ditungsten carbide (W₂C) (No. 162), Pd in solid solution, rich limits set by the pure elements or spontaneous vacancies, ignoring other compounds | r²SCAN (remark: this method missed its lab check) | activation energy for W-vacancy-mediated diffusion at equilibrium under W-rich conditions, referenced to the most stable site: 4.18 eV | activation energy for W-vacancy-mediated diffusion at equilibrium under C-rich conditions, referenced to the most stable site: 4.14 eV
tungsten disilicide (WSi₂) (No. 139), Fe in solid solution, rich limits set by the pure elements or spontaneous vacancies, ignoring other compounds | optB86b-vdW on r2SCAN geometries (remark: the same calculation in r2SCAN missed its lab check; may not be converged with the cell's size; this route is in doubt) | activation energy for W-vacancy-mediated diffusion at equilibrium under W-rich conditions, referenced to the most stable site: 9.29 eV | activation energy for W-vacancy-mediated diffusion at equilibrium under Si-rich conditions, referenced to the most stable site: 8.37 eV